The IDB* inversion domain boundary on (10-10) in AlN in P6₃mc (under 3% compressive strain along the plane's normal, counting the work against that constant stress, repeated every 28 Å) was studied in TASK on r²SCAN geometries (remark: not checked against measurements), where its theoretical bandgap narrowing equals 0.101 eV, its valence-band offset relative to the perfect crystal (positive when the edge is higher) equals 0.089 eV and its conduction band offset relative to the perfect crystal (positive upward) equals -0.011 eV. Within r2SCAN meta-GGA, the (110) APB in ZnSe in F-43m (after sliding sideways from the ideal structure, under 2% compressive biaxial strain in the plane, repeated every 30 Å) (remark: not checked against measurements) is found to have a theoretical bandgap narrowing of 1.086 eV, a valence-band offset relative to the perfect crystal (positive when the edge is higher) of 0.519 eV and a conduction band offset relative to the perfect crystal (positive upward) of -0.567 eV. Within HSE06 on r²SCAN geometries, the extrinsic SF on (111) in BAs in F-43m (repeated every 53 Å) (remark: a shift away from the gap comes only from the repetition) is found to have a theoretical bandgap narrowing of 0.005 eV, a valence-band offset relative to the perfect crystal (positive when the edge is higher) of 0.038 eV and a conduction band offset relative to the perfect crystal (positive upward) of 0.034 eV. The extrinsic SF on (0001) in InP in P6₃mc (repeated every 51 Å) was studied in HSE06 on r²SCAN geometries (remark: a shift away from the gap comes only from the repetition), where its theoretical bandgap narrowing equals 0.020 eV, its valence-band offset relative to the perfect crystal (positive when the edge is higher) equals -0.005 eV and its conduction band offset relative to the perfect crystal (positive upward) equals -0.025 eV. The CTB on (111) in AlSb in F-43m (a rotation twin, under 2% compressive biaxial strain in the plane, repeated every 36 Å) was studied in HSE06 on r²SCAN geometries (remark: not checked against measurements; a shift away from the gap comes only from the repetition), where its theoretical bandgap narrowing equals -0.025 eV, its valence-band offset relative to the perfect crystal (positive when the edge is higher) equals 0.013 eV and its conduction band offset relative to the perfect crystal (positive upward) equals 0.038 eV. Within r2SCAN meta-GGA, the IDB* inversion domain boundary on (10-10) in BeO in P6₃mc (under 3% compressive strain along the plane's normal, counting the work against that constant stress, repeated every 30 Å) (remark: not checked against measurements; a shift away from the gap comes only from the repetition) is found to have a theoretical bandgap narrowing of 0.001 eV, a valence-band offset relative to the perfect crystal (positive when the edge is higher) of -0.006 eV and a conduction band offset relative to the perfect crystal (positive upward) of -0.006 eV. The three-layer (111) twin lamella in GaP in F-43m (both faces together, repeated every 57 Å) was studied in HSE06 on r²SCAN geometries (remark: not checked against measurements; a shift away from the gap comes only from the repetition), where its theoretical bandgap narrowing equals 0.016 eV, its valence-band offset relative to the perfect crystal (positive when the edge is higher) equals 0.017 eV and its conduction band offset relative to the perfect crystal (positive upward) equals 0.001 eV. The (110) APB in CdTe in F-43m (after sliding sideways from the ideal structure, under 3% tensile strain along the plane's normal, counting the work against that constant stress, repeated every 31 Å) was studied in TASK on r²SCAN geometries (remark: not checked against measurements), where its theoretical bandgap narrowing equals 0.881 eV, its valence-band offset relative to the perfect crystal (positive when the edge is higher) equals 0.529 eV and its conduction band offset relative to the perfect crystal (positive upward) equals -0.352 eV. The prismatic stacking fault (PSF) on the (11-20) plane of Si in P6₃/mmc (with a shift of 1/2[1-101], repeated every 31 Å) was studied in HSE06 on r²SCAN geometries (remark: not checked against measurements), where its theoretical bandgap narrowing equals 0.050 eV, its valence-band offset relative to the perfect crystal (positive when the edge is higher) equals 0.045 eV, its conduction band offset relative to the perfect crystal (positive upward) equals -0.005 eV and its theoretical band gap of the perfect crystal equals 0.965 eV. The (110) APB in GaN in F-43m (after sliding sideways from the ideal structure, repeated every 30 Å) was studied in HSE06 on r²SCAN geometries (remark: not checked against measurements), where its theoretical bandgap narrowing equals 0.943 eV, its valence-band offset relative to the perfect crystal (positive when the edge is higher) equals 0.922 eV, its conduction band offset relative to the perfect crystal (positive upward) equals -0.022 eV and its theoretical band gap of the perfect crystal equals 3.017 eV. Within TASK on r²SCAN geometries, the CTB on (111) in CdS in F-43m (a rotation twin, repeated every 34 Å) (remark: not checked against measurements; a shift away from the gap comes only from the repetition) is found to have a theoretical bandgap narrowing of -0.008 eV, a valence-band offset relative to the perfect crystal (positive when the edge is higher) of 0.002 eV and a conduction band offset relative to the perfect crystal (positive upward) of 0.010 eV. Within HSE06 on r²SCAN geometries, the intrinsic stacking fault on (111) in GaSb in F-43m (under 3% compressive strain along the plane's normal, counting the work against that constant stress, repeated every 48 Å) (remark: not checked against measurements; a shift away from the gap comes only from the repetition) is found to have a theoretical bandgap narrowing of 0.104 eV, a valence-band offset relative to the perfect crystal (positive when the edge is higher) of -0.008 eV and a conduction band offset relative to the perfect crystal (positive upward) of -0.112 eV. Within r2SCAN meta-GGA, the three-layer (111) twin lamella in BN in F-43m (both faces together, repeated every 50 Å) (remark: not checked against measurements; a shift away from the gap comes only from the repetition) is found to have a theoretical bandgap narrowing of -0.015 eV, a valence-band offset relative to the perfect crystal (positive when the edge is higher) of 0.027 eV and a conduction band offset relative to the perfect crystal (positive upward) of 0.042 eV. Within r2SCAN meta-GGA, the intrinsic stacking fault on (111) in InAs in F-43m (under 2% tensile biaxial strain in the plane, repeated every 49 Å) (remark: not checked against measurements) is found to have a theoretical bandgap narrowing of 0.167 eV, a valence-band offset relative to the perfect crystal (positive when the edge is higher) of 0.155 eV and a conduction band offset relative to the perfect crystal (positive upward) of -0.011 eV. Within HSE06 on r²SCAN geometries, the inclusion of four cubically stacked layers on (0001) in ZnS in P63mc (both faces together, repeated every 56 Å) (remark: not checked against measurements) is found to have a theoretical bandgap narrowing of 0.025 eV, a valence-band offset relative to the perfect crystal (positive when the edge is higher) of 0.000 eV, a conduction band offset relative to the perfect crystal (positive upward) of -0.026 eV and a theoretical band gap of the perfect crystal of 3.443 eV. The I2 stacking fault on (0001) in InN in P6₃mc (repeated every 52 Å) was studied in TASK on r²SCAN geometries (remark: not checked against measurements), where its theoretical bandgap narrowing equals 0.086 eV, its valence-band offset relative to the perfect crystal (positive when the edge is higher) equals 0.051 eV and its conduction band offset relative to the perfect crystal (positive upward) equals -0.035 eV. The CTB on (111) in Ge in Fd-3m (under 3% tensile strain along the plane's normal, counting the work against that constant stress, repeated every 34 Å) was studied in HSE06 on r²SCAN geometries (remark: not checked against measurements; a shift away from the gap comes only from the repetition), where its theoretical bandgap narrowing equals 0.004 eV, its valence-band offset relative to the perfect crystal (positive when the edge is higher) equals 0.015 eV and its conduction band offset relative to the perfect crystal (positive upward) equals 0.010 eV. The (3,2) SF on the (0001) plane of SiC in P6₃mc (4H polytype, Zhdanov numbers counted towards the Si face, repeated every 53 Å) was studied in TASK on r²SCAN geometries (remark: not checked against measurements), where its theoretical bandgap narrowing equals 0.211 eV, its valence-band offset relative to the perfect crystal (positive when the edge is higher) equals 0.006 eV and its conduction band offset relative to the perfect crystal (positive upward) equals -0.205 eV. Within TASK on r²SCAN geometries, the coherent twin boundary on (111) in C in Fd-3m (repeated every 35 Å) (remark: not checked against measurements; a shift away from the gap comes only from the repetition) is found to have a theoretical bandgap narrowing of -0.034 eV, a valence-band offset relative to the perfect crystal (positive when the edge is higher) of 0.020 eV and a conduction band offset relative to the perfect crystal (positive upward) of 0.054 eV. Within TASK on r²SCAN geometries, the (112) APB in BP in F-43m (mean of two inequivalent boundaries, repeated every 30 Å) (remark: not checked against measurements) is found to have a theoretical bandgap narrowing of 0.555 eV, a valence-band offset relative to the perfect crystal (positive when the edge is higher) of 0.201 eV and a conduction band offset relative to the perfect crystal (positive upward) of -0.354 eV. The intrinsic stacking fault on (111) in AlAs in F-43m (repeated every 46 Å) was studied in HSE06 on r²SCAN geometries (remark: a shift away from the gap comes only from the repetition), where its theoretical bandgap narrowing equals -0.006 eV, its valence-band offset relative to the perfect crystal (positive when the edge is higher) equals 0.027 eV and its conduction band offset relative to the perfect crystal (positive upward) equals 0.034 eV. Within TASK on r²SCAN geometries, the coherent (111) twin boundary with anions at the boundary plane in ScN in Fm-3m (repeated every 28 Å) (remark: not checked against measurements; a shift away from the gap comes only from the repetition) is found to have a theoretical bandgap narrowing of 0.062 eV, a valence-band offset relative to the perfect crystal (positive when the edge is higher) of 0.146 eV and a conduction band offset relative to the perfect crystal (positive upward) of 0.084 eV.